Calculated properties

| crystal | symmetry | case | functional | remark | result |
|---|---|---|---|---|---|
| C10H12N2 | Cc | at 2 GPa | r2SCAN+D3(BJ) | without LO-TO splitting | highest optical phonon frequency at Γ 3203 cm-1 |
| Sn2 Te3 | R-3m | - | rVV10 | - | volume per atom 33.7 Å³ per atom |
| 1T-NbSe2 | - | - | LDA | - | DOS within ~0.2 eV of EF 0.609 states/eV per atom; Fermi-surface average of vF 4.548 10⁵ m/s |
| ordered WS1.5Te0.5 | - | 2D sheet | HSE06 | doubtful | ionization potential (IP) 6.21 eV |
| Ag2 Cu3 | R-3m | in the Rh2Cu3 lattice | PBEsol | - | bulk elastic modulus 230 GPa |
| Co1 Pt7 | Fm-3m | in the Ru7Co lattice | HISS | - | magnetization M 0.61 μB/atom |
| Mn3Ni2 | P4/mmm | - | PBEsol | doubtful | volume per atom 11.6 Å³ per atom |
| C4H10N4O2 | P21/c | +3.6% shear strain between [010] and [001] | rVV10 | - | elastic strain energy 0.295 meV atom⁻¹; shear stress τ 0.324 GPa |
| Al2 Rh1 Ru2 Ta1 | P4mm | - | PET-OMat-S (machine-learned potential) | - | Hill shear modulus 95.38 GPa; aggregate Young's modulus Y (VRH) 247.3 GPa; stiffness matrix element C11 306.0 GPa; stiffness matrix element C12 153.6 GPa; stiffness matrix element C13 137.6 GPa; stiffness matrix element C33 353.0 GPa |
| CoFe7 | Fm-3m | on the lattice of CoCu7 | r2SCAN | - | DOS within ~0.2 eV of EF 0.826 states/eV per atom; spin polarisation near the Fermi level -72.83 %; maximum local spin moment 2.875 μ_B |
| O12 Ru7 Si2 | C2/c | - | vdW-DF-cx | - | DOS within ~0.4 eV of EF 0.629 states/eV per atom |
| Cu1 Ge4 La2 Ni1 | Amm2 | - | PBEsol | - | DOS within ~0.2 eV of EF 0.350 states/eV per atom |